Calculated properties

According to HSE06, Y<sub>2</sub>AlTeSeBr<sub>3</sub>Cl<sub>2</sub> (C2, no. 5) has a theoretical lowest direct bandgap of 3.64 eV.
As measured, TiO2 (phase not stated) has a refractive index of 2.7 (in the visible). As measured, TiO2 (rutile, P42/mnm) has a size of the birefringence of 0.29 (at 589 nm, uniaxial positive). At the an independent-particle absorption spectrum (r²SCAN, shifted to HSE06's gap) level, titanium dioxide (Pbcn, no. 60) (gap: HSE06, wavelength: 405, thickness: 500) shows a theoretical absorption onset relative to the band gap of 0.18 eV, a n at 405 nm of 2.70 and a 405 nm birefringence of 0.124.
At the r2SCAN level, Sr21La6O26 (Fm-3m) shows a compression modulus of 96 GPa.
At the r²SCANh level, ZnTiMoO<sub>6</sub> (R3, no. 146) shows a theoretical bandgap energy of 4.18 eV.
According to HSE06, YNi<sub>2</sub>ScO<sub>7</sub> (Imma, no. 74) (temperature: 300) has a lattice thermal conductivity along the most conductive direction at 300 K from the Boltzmann transport equation with HSE06 of 3.52 W m⁻¹ K⁻¹, an average isotopically pure lattice thermal conductivity at 300 K (BTE, HSE06) of 3.15 W m⁻¹ K⁻¹, a τ<sub>4ph</sub>⁻¹/τ<sub>tot</sub>⁻¹ for heat-carrying phonons at T = 300 K (HSE06, Boltzmann equation) of 15.0 %, a Λ at κ<sub>cum</sub>/κ<sub>L</sub> = 0.5 (HSE06 phonon BTE, 300 K) of 8.2 nm, a lattice thermal conductivity κ<sub>a</sub> at 300 K (Boltzmann transport, HSE06 hybrid functional) of 3.27 W m⁻¹ K⁻¹ and a phononic thermal conductivity κ<sub>ph</sub> parallel to the crystallographic b axis at 300 K from the BTE at the HSE06 level of 3.52 W m⁻¹ K⁻¹.
At the r²SCAN+rVV10 level, the (210) surface of Cs2MgHgBr6 (Fm-3m) (another cut) (remark: perhaps lowered by a distortion) shows an E<sub>surf</sub> of 0.28 J/m².
At the r2SCAN level, CaAlZr<sub>6</sub>N<sub>8</sub> (P3m1, no. 156) shows a magnetic moment of 0.00 μB per atom.
At the r2SCAN level, Hf<sub>2</sub>Nb<sub>2</sub>C<sub>3</sub> (C2/m, no. 12) shows a modulus of elasticity in shear of 146 GPa and a Young modulus of 359 GPa.
According to r2SCAN, TiAlCs2O3N (R3, #146) has a V/N of 18.3 A^3/atom.
At the r2SCAN level, the (331) facet of Ir<sub>2</sub>Si (Fm-3m, no. 225) shows an E<sub>vac</sub> − E<sub>F</sub> of 5.14 eV.
At the HSE06+D3 level, NaAlSn3 (Pnma) shows a magnetic moment of 0.00 μB per atom.
At the r2SCAN level, Zn2WMo2O8 (Cmc21) shows a theoretical bandgap energy of 1.77 eV.
At the r²SCAN+rVV10 level, V3SbO10 (Pc) shows a calculated density of 3.75 g cm⁻³, a signed distance to the hull of all other phases (positive above) of 24 meV atom⁻¹ and an E<sub>coh</sub> of 5.53 eV atom⁻¹.
At the r2SCAN level, YIrH<sub>6</sub> (F-43m, no. 216) shows a compression modulus of 66 GPa.
At the r2SCAN level, the (100) facet of Bi<sub>2</sub>ZrTiO<sub>7</sub> (P4<sub>1</sub>, no. 76) shows a VBM depth below vacuum of 6.16 eV.
According to HSE06, CaDyTiNbO4N2 (Pc) (remark: 4f levels left out) has a theoretical lowest direct bandgap of 2.86 eV.